Simulation summary

Calculations on splitting of surface-bound Zn(C2H5)(acac) into Zn(C2H5)* and acac* at Cu(111) (acac: acetylacetonate) with harmonic transition-state theory on optB88-vdW//rev-vdW-DF2 (remark: the same calculation in rev-vdW-DF2 missed its lab check on barriers) yield a lg(k_fwd/s⁻¹) at 200 °C of 10.0, a lg(k_fwd/s⁻¹) at 300 °C of 10.5, a lg(k_fwd/s⁻¹) at 400 °C of 10.9, a log10 of the site-normalized backward rate constant in s⁻¹ at unit coverages, 300 °C of 12.5 and a log10 of the fraction of gas-phase collisions with the surface that lead to reaction at 300 °C of 0.0. Calculations on the reaction Al(N(CH3)2)(CH3)2* → Al(CH3)2* + N(CH3)2* on Mo(321) with harmonic transition-state theory on rev-vdW-DF2 (remark: this method missed its lab check on barriers) yield a lg(k_fwd/s⁻¹) at 200 °C of 12.1, a lg(k_fwd/s⁻¹) at 300 °C of 12.3, a lg(k_fwd/s⁻¹) at 400 °C of 12.4, a log10 of the site-normalized backward rate constant in s⁻¹ at unit coverages, 300 °C of 5.0 and a log10 of the fraction of gas-phase collisions with the surface that lead to reaction at 300 °C of 0.0. Calculations on the reaction SiOH* → OH* + Si* on Si-terminated tetragonal WSi2(112) with harmonic transition-state theory on rev-vdW-DF2 (remark: this method missed its lab check on barriers; no saddle, as the path falls straight to the products) yield a lg(k_fwd/s⁻¹) at 200 °C of 9.7, a lg(k_fwd/s⁻¹) at 300 °C of 10.2, a lg(k_fwd/s⁻¹) at 400 °C of 10.5 and a log10 of the site-normalized backward rate constant in s⁻¹ at unit coverages, 300 °C of 5.0. Calculations on the reaction TiF* + H* → Ti* + HF* on Si-terminated C49-TiSi2(021) (axes a < c < b) with harmonic transition-state theory on optB88-vdW//rev-vdW-DF2 (remark: the same calculation in rev-vdW-DF2 missed its lab check on barriers; only an estimate, as no saddle converged) yield a base-10 logarithm of the per-site forward rate constant in s⁻¹ at 200 °C and unit coverages of -17.9, a base-10 logarithm of the per-site forward rate constant in s⁻¹ at 300 °C and unit coverages of -12.6, a base-10 logarithm of the per-site forward rate constant in s⁻¹ at 400 °C and unit coverages of -8.8 and a log10 of the site-normalized backward rate constant in s⁻¹ at unit coverages, 300 °C of 8.3.